Calculated properties

## the gas-phase dissociation Ta(OH)2 → Ta(OH) + OH
B2GP-PLYP-D3(BJ)//ωB97X-D3(BJ) results
remark: not checked against measurements; a ground state's spin is unsure; spin-contaminated
bond dissociation energy at 0 K: 5.95 eV

## β-Si3N4(0001) slab terminated by 6.0 NH2 and 6.0 NH per square nanometer of surface, surface N atom (bonded to 2 H and Si, and to Ti of the adsorbate; donating an H bond to N; 0.1 Å above the adsorbate-free surface's top heavy atom) beside intact adsorbed Ti(OiPr)4, surface coverage 0.67 nm⁻²
r²SCAN+rVV10 results
bond length N-H: 1.02 Å
bond length N-Si: 1.77 Å
bond length N-Ti (to the adsorbate): 2.39 Å
hydrogen-bond length from H to its acceptor (donated to N): 2.17 Å

## single water molecule incorporated molecularly or as two hydroxyl groups in melt-quenched amorphous InGaZnO4 (3 K/ps), at a site beside a void where it rests at charge 0 as two hydroxyls, with O bonded to In at 2.18 Å, In at 2.31 Å, Zn at 2.38 Å, and O bonded to Zn at 2.05 Å, In at 2.12 Å, In at 2.38 Å, Fermi level at the conduction band minimum, against water vapour
HSE06 results
remark: a learned potential made the glass; not checked against measurements, and a related check on crystals missed; without dispersion; one site in one model
formation energy (charge 0): -0.38 eV

## bulk bcc Mo, cell fully optimized at zero pressure
r²SCAN+rVV10 results
remark: not checked against measurements
lattice constant a: 3.140 Å

## amorphous indium gallium oxide with an atomic In:Ga ratio of 1:5, O atom (bonded to 3 Ga; 2.93 Å from the defect) at an O vacancy (charge 0; the missing O was bonded to 1 In and 2 Ga; nearest metals In at 1.5 Å, Ga at 1.8 Å, Ga at 2.5 Å, Ga at 3.4 Å and Ga at 3.7 Å)
LAK on r²SCAN geometries results
remark: such values missed their lab check; a learned potential made the glass
quadrupole coupling C_Q of ¹⁷O: 4.88 MHz

## amorphous SiO2 with 4.1×10¹⁴ OH/cm², reaction [C4H7O2]* + Ru(tmm)(CO)3 → [C4H7O2]Ru(tmm)(CO)2* + CO (Ru(tmm)(CO)3 = tricarbonyl(trimethylenemethane)ruthenium) at a full inhibitor layer of butanoic acid (bound by nPrCOOH + OH* → C4H7O2* + H2O; 3.4 per nm²), surface cell area 1.45 nm², p = 10 Pa
transition-state theory on HSE06-D3(BJ)//r²SCAN+rVV10 results
remark: not checked against measurements; an unconfirmed saddle; one patch of a glass that a learned potential made; the slab has a lower form; with estimated vibrations
log10 of the rate constant of the reaction from the adsorbed state in s⁻¹ (250 °C): -6.9

## a free-standing (100) film of 6 cation layers cut from monoclinic (P21/c) Hf0.5Zr0.5O2, Hf and Zr in alternate planes, at -3% biaxial strain, bare
PBEsol on r²SCAN+rVV10 geometries results
remark: not checked against measurements
surface energy (mean of both faces, relative to the equally strained crystal): 1.79 J/m²
energy relative to the bulk monoclinic (P21/c) phase without strain: 552.9 meV per cation
energy of the equally strained crystal that it was cut from relative to the bulk monoclinic (P21/c) phase without strain: 71.5 meV per cation
magnitude of the difference between its faces' vacuum levels: 0.00 eV

## bare Ru(0001) slab, reaction Hf(NEtMe)4 → C12H31HfN4* + H* (by C-H scission; Hf(NEtMe)4 = tetrakis(ethylmethylamido)hafnium) at a full inhibitor layer of trimethoxy(propyl)silane (bound by Si(nPr)(OMe)3 → SiC6H15O3* + ½ H2; 1.9 per nm²), 1.57 nm² periodic slab model
optB88-vdW//r²SCAN+rVV10 results
remark: not checked against measurements; the inhibitors move aside, over an unknown barrier
reaction energy (from the separated reactants to the adsorbed products): -0.44 eV

## amorphous In-Ga-Zn oxide (In:Ga:Zn = 3:2:1), O atom (neighbours Zn at 1.96 Å (which has 4 O), In at 1.99 Å (4 O), In at 2.07 Å (5 O)), defect-free, quenched sample 2
r²SCAN ΔSCF results
remark: not checked against measurements; a learned potential made the glass
core-level O 1s binding-energy shift (relative to its element's mean in the defect-free film): 0.05 eV

## amorphous indium zinc oxide with an atomic In:Zn ratio of 1:5, O atom (bonded to 1 In and 3 Zn at 2.01 to 2.10 Å), pristine structure from quench run 2
HSE06 on r²SCAN geometries results
remark: such values missed their lab check; a learned potential made the glass
quadrupole coupling C_Q of ¹⁷O: 3.35 MHz

## diamond-cubic Ge in Fd-3m, Ti on Ge's site, net spin 1 μB at charge -1 and 2 μB at charge -2, in a metastable form at charge -1
HSE06 results
remark: it has rearranged away from the named sites; a lower state was found; one charge would lose its carrier to a band; this level is far from its measurements; such values missed their lab check
relaxation energy (charge -1, from the geometry of charge -2): 0.07 eV
Huang Rhys factor (charge -1, from the geometry of charge -2): 5.6
effective phonon energy (charge -1, along the -1/-2 configuration coordinate): 12 meV
relaxation energy (charge -2, from the geometry of charge -1): 0.07 eV
Huang Rhys factor (charge -2, from the geometry of charge -1): 5.8
effective phonon energy (charge -2, along the -1/-2 configuration coordinate): 12 meV

## a free-standing (011) film of 8 cation layers cut from monoclinic (P21/c) HfO2, with 3 × (O replaced by NH) on each face per 37 Å² cell
r²SCAN+rVV10 results
remark: not checked against measurements; sensitive to the arrangement of H
magnitude of the difference between its faces' vacuum levels: 0.01 eV
change in ionisation energy from the bare film (from the bulk band edge, mean of both faces): -0.75 eV

## freestanding (001)-oriented film of θ-phase Al2O3 (C2/m, 6 cation layers thick), indexing cell: 11.8 × 2.9 × 5.6 Å, in-plane lattice: relaxed, reference area: as cut, surfaces: bare
one-shot HSE06 on r²SCAN+rVV10 orbitals and geometries results
remark: not checked against measurements; the film left that phase as it relaxed, and what it became depends on the search
excess energy per surface area (mean of both faces, relative to the crystal): 1.853 J/m²
energy relative to the bulk α (corundum, R-3c) phase: 374.5 meV per cation

## C2H5* → C2H4* + H* on C49 TiSi2(021) (Si-terminated, a < c < b setting)
harmonic transition-state theory on rev-vdW-DF2 results
remark: this method missed its lab check on barriers
log10 of the forward rate constant in s⁻¹ (200 °C): -2.9
log10 of the forward rate constant in s⁻¹ (300 °C): -0.2
log10 of the forward rate constant in s⁻¹ (400 °C): 1.7
log10 of the backward rate constant in s⁻¹ (300 °C, per site at unit coverages): 2.4

## tungsten (110) (clean starting surface, added hydrogen coverage 28.3 nm⁻²), recoil ejection of H from the surface, outermost H atom with 1 H-W bond to the surface, recoil along the outward surface normal, 0.85 nm² cell, 0 K
r²SCAN+rVV10 on r²SCAN geometries results
remark: the same calculation in r2SCAN missed its lab check on differences between elements' cohesive energies
frozen-atom removal energy (to take neutral H far away with every atom frozen): 2.51 eV

## AlB2-type Ga2Ca, relaxed using the r2SCAN functional
r²SCAN with spin–orbit coupling + Boltzmann transport with a constant mean free path results
remark: the same calculation in r2SCAN missed its lab check; the lattice has imaginary phonons at 295 K in one or more functionals
apparent carrier density from the size of the mean Hall coefficient at 295 K: 2.16 ×10²² cm⁻³
Hall mobility at 295 K per nm of mean free path: 1.77 cm²/(V s)

## reaction CoF(CO)3(g) + e⁻ → Co(CO)3⁺(g) + F⁻(g) + e⁻
PBE0-D3(BJ)//ωB97X-D3(BJ) results
remark: not checked against measurements; a ground state's spin is unsure
thermochemical threshold energy at 0 K: 8.11 eV

## amorphous InGaZnO_x (In/Ga/Zn molar ratio 1/3/2), Ga atom (bonded to 5 O at 1.89 to 2.03 Å), pristine structure from quench run 5
LAK on r²SCAN geometries results
remark: such values missed their lab check; a learned potential made the glass
quadrupole coupling C_Q of ⁷¹Ga: 19.6 MHz

## C in Fd-3m, Cl on C's site, charge -2, spin 1/2, about Cs symmetry, nucleus: C with 4 C at 1.54 to 1.56 Å, 2.55 Å from the atom with the most spin, mean of 2 alike
PBEsol on HSE06 geometries results
isotropic ¹³C hyperfine coupling a: 8.50 MHz
axial ¹³C hyperfine coupling b (A∥ = a + 2b): 0.86 MHz
net spin on the atom (in its Voronoi cell): 0.008 electrons

## [Hg(C2H3O2)(H2O)3]+ in aqueous media, tetrahedral, singlet, ligand bound by 1 carboxyl O; ligand, in any protonation state: acetate
B3LYP-D4/C-PCM with 12 explicit outer waters results
remark: a structure keeps a stray imaginary mode
mean bond length from Hg to the ligand's carboxyl O: 2.171 Å
mean bond length from Hg to water: 2.334 Å
number of hydrogen bonds donated to the outer waters: 6
number of hydrogen bonds accepted from the outer waters: 4

## the gas-phase reaction GaH → Ga + H
a collision-limit estimate on ωB97M(2)//PBE0-D3(BJ) results
remark: not checked against measurements
log10 of an upper bound on the high-pressure rate constant in s⁻¹ (200 °C): -15.2
log10 of an upper bound on the high-pressure rate constant in s⁻¹ (300 °C): -9.9
log10 of an upper bound on the high-pressure rate constant in s⁻¹ (400 °C): -6.1

## reaction Rh(acac)(cod)* + O* → Rh(acac)* + cyclo[CH(O)CH2CH2CHCHCH2CH2CH]* on Rh(111), acac: acetylacetonate, cod: 1,5-cyclooctadiene
rev-vdW-DF2 results
remark: this method puts whole depositions too far uphill
reaction energy (each species adsorbed separately): 1.38 eV

## the gas-phase dissociative ionization e⁻ + WO2Br → WO2 + Br⁺ + 2 e⁻
PBE0-D3(BJ)//ωB97X-D3(BJ) results
remark: not checked against measurements
thermochemical threshold energy at 0 K: 16.02 eV

## Si2H6 adsorbed on Si(100)-(2×1), with one OH and one H on each dimer, and every OH on the same side of the row, coverage 0.85 per nm², intact
r²SCAN+rVV10 results
remark: at best metastable, as a reacted form is lower in r2SCAN+rVV10; some Bader basins are ill defined
net Bader charge on the adsorbate: -0.01 e

## the reaction Ir(CH2CHCH2)* + O* → Ir* + CH2CH(CH2)O* on Ir(111)
RPBE//rev-vdW-DF2 results
remark: the saddle is only one stage's, and another may be higher; DFT didn't follow the whole path
activation barrier from the separately adsorbed reactants: 2.16 eV

## bare RuAl (110) substrate, C atom (bonded to 3 H and N; one of 4 alike) of intact adsorbed SiMe2(NMe2)2, surface coverage 1.00 nm⁻²
PBEsol ΔSCF on r²SCAN+rVV10 geometries results
remark: not checked against measurements; the hole is probably overscreened in this small cell
core-level C 1s binding-energy shift (relative to C bonded to 3 H and N in gaseous SiMe2(NMe2)2, after adding the adsorbate-free surface's work function): -0.43 eV

## bare Pt(111) slab, reaction Ru(tmm)(CO)3 → Ru(tmm)(CO)2* + CO* (Ru(tmm)(CO)3 = tricarbonyl(trimethylenemethane)ruthenium), 1.07 nm² periodic slab model
r²SCAN+rVV10 results
remark: its electronic state is in doubt
Ru-C distance at the transition state (a bond that the reaction breaks): 2.70 Å
lower bound on the transition state's imaginary frequency: 151 cm-1

## cubic calcium difluoride, Hf_{Ca} center
HSE06 results
remark: spin-orbit coupling matters here, and is left out; less sure for a partly filled d or f shell; a charge may not be stable; the host's gap may be too narrow
transition level above valence band (+1/0): 8.35 eV
transition level below conduction band (+1/0): 1.09 eV
transition level above valence band (0/-1): 8.36 eV
transition level below conduction band (0/-1): 1.08 eV

## aqueous Si–N cleavage of the Si(NH2)3-NHSiH3 cluster model of SiN_x with water as the reactant and NH3 as the promoter, 3 additional explicit water molecules, 1 M etchant, associative mechanism
B3LYP-D4/C-PCM results
remark: this method missed its lab check; ωB97M-V's Si-N barriers are far below those from measured etch rates
Gibbs energy rise at 25 °C (between the two points that set ωB97M-V's barrier): 76.5 kJ/mol

## the gas-phase ion-pair formation e⁻ + CH2FCl → CHFCl⁺ + H⁻ + e⁻
ωB97M-V//ωB97X-D3(BJ) results
remark: not checked against measurements
thermochemical threshold energy at 0 K: 11.75 eV

## the gas-phase reaction Zn(C2H5)(hfac) → Zn(hfac) + C2H5, hfac: hexafluoroacetylacetonate
PBE0-D3(BJ) results
remark: not checked against measurements
reaction enthalpy at 298 K: 272.6 kJ/mol
reaction entropy at 298 K and 1 bar: 180 J/(mol K)

## ZrO2:Nd (12.5 cat%) in the monoclinic P21/c phase with compensating V_O on 3.12% of sites, fully relaxed, single Zr28Nd4O62 SQS
r²SCAN+rVV10 results
remark: not checked against measurements
Hill bulk modulus: 171 GPa
Hill shear modulus: 81 GPa